1. Zr3SnO (zirconium tin oxide) [Cmcm]: DFT (r2SCAN) colour CIELAB (L*) 77, colour CIELAB (a*) -1, colour CIELAB (b*) 4, colour CIELAB (C*) 4
2. Ca3Pt4Si2 [C2/m]: DFT (r2SCAN) colour CIELAB (L*) 79, colour CIELAB (a*) 0.00, colour CIELAB (b*) 8, colour CIELAB (C*) 8
3. CaRh2Cu4 [I4/mmm]: DFT (r2SCAN) colour CIELAB (L*) 79, colour CIELAB (a*) 2, colour CIELAB (b*) 2, colour CIELAB (C*) 3
4. Ag5Br4Cl2 [C2/m]: r²SCAN+rVV10 colour CIELAB (L*) 38, colour CIELAB (a*) -2, colour CIELAB (b*) -5, colour CIELAB (C*) 6
5. BaGeSi [Pmmm]: DFT (r2SCAN) colour CIELAB (L*) 67, colour CIELAB (a*) -1, colour CIELAB (b*) -6, colour CIELAB (C*) 6
6. AgNb3S6 (silver niobium sulfide) [P6_3/mcm]: DFT (r2SCAN) colour CIELAB (L*) 64, colour CIELAB (a*) -1, colour CIELAB (b*) -9, colour CIELAB (C*) 9
7. LaCoGa4 intermetallic [Cmcm]: DFT (r2SCAN) colour CIELAB (L*) 82, colour CIELAB (a*) 0.00, colour CIELAB (b*) 3, colour CIELAB (C*) 3
8. MgTi2Ir2 intermetallic [P4/mbm]: DFT (r2SCAN) colour CIELAB (L*) 77, colour CIELAB (a*) -2, colour CIELAB (b*) 3, colour CIELAB (C*) 4
9. Hf4WIn3 [P4/mmm]: DFT (r2SCAN) colour CIELAB (L*) 79, colour CIELAB (a*) 2, colour CIELAB (b*) 3, colour CIELAB (C*) 4
10. LaMg2Sn2 intermetallic [I4/mmm]: DFT (r2SCAN) colour CIELAB (L*) 76, colour CIELAB (a*) 2, colour CIELAB (b*) -1, colour CIELAB (C*) 2
11. YFeRuB2 [I-4m2]: DFT (r2SCAN) colour CIELAB (L*) 74, colour CIELAB (a*) -2, colour CIELAB (b*) 0.00, colour CIELAB (C*) 2
12. Rh2HfGe (rhodium hafnium germanide) [Cmcm]: DFT (r2SCAN) colour CIELAB (L*) 72, colour CIELAB (a*) 2, colour CIELAB (b*) -2, colour CIELAB (C*) 2
13. ordered Zr0.25Ti0.75Fe [P4/mmm]: DFT (r2SCAN) colour CIELAB (L*) 76, colour CIELAB (a*) 2, colour CIELAB (b*) 0.00, colour CIELAB (C*) 2
14. Y2Ni3PtGa4 intermetallic [P-4m2]: DFT (r2SCAN) colour CIELAB (L*) 78, colour CIELAB (a*) 2, colour CIELAB (b*) 1, colour CIELAB (C*) 2
15. AuSbS [P2_13]: DFT (r2SCAN) colour CIELAB (L*) 71, colour CIELAB (a*) 2, colour CIELAB (b*) 0.00, colour CIELAB (C*) 2
16. Y2Ni3P4 (yttrium nickel phosphide) [P-4m2]: DFT (r2SCAN) colour CIELAB (L*) 72, colour CIELAB (a*) 2, colour CIELAB (b*) 1, colour CIELAB (C*) 2
17. ordered LaCuSn0.5Si0.5 [P-6m2]: DFT (r2SCAN) colour CIELAB (L*) 71, colour CIELAB (a*) 3, colour CIELAB (b*) 3, colour CIELAB (C*) 4
18. La8Ge3Te4S [R-3m]: r²SCAN+rVV10 colour CIELAB (L*) 62, colour CIELAB (a*) 0.00, colour CIELAB (b*) -1, colour CIELAB (C*) 1
19. La2NiGa6 intermetallic [Fm-3m]: DFT (r2SCAN) colour CIELAB (L*) 81, colour CIELAB (a*) -2, colour CIELAB (b*) -2, colour CIELAB (C*) 3
20. Nb5Ru10ZnB4 (niobium ruthenium zinc boride) [P4/m]: DFT (r2SCAN) colour CIELAB (L*) 80, colour CIELAB (a*) -1, colour CIELAB (b*) 0.00, colour CIELAB (C*) 1
21. K2CaInSb2 [Ibam]: r²SCAN+rVV10 colour CIELAB (L*) 63, colour CIELAB (a*) 5, colour CIELAB (b*) -4, colour CIELAB (C*) 6
22. ScZr2TaO (scandium zirconium tantalum oxide) [P4/mmm]: DFT (r2SCAN) colour CIELAB (L*) 81, colour CIELAB (a*) -1, colour CIELAB (b*) 2, colour CIELAB (C*) 3
23. SrMgGa2Al intermetallic [I-4m2]: DFT (r2SCAN) colour CIELAB (L*) 81, colour CIELAB (a*) -2, colour CIELAB (b*) 5, colour CIELAB (C*) 5
24. La3MgN (lanthanum magnesium nitride) [Pmmm]: r²SCAN+rVV10 colour CIELAB (L*) 79, colour CIELAB (a*) 0.00, colour CIELAB (b*) 9, colour CIELAB (C*) 9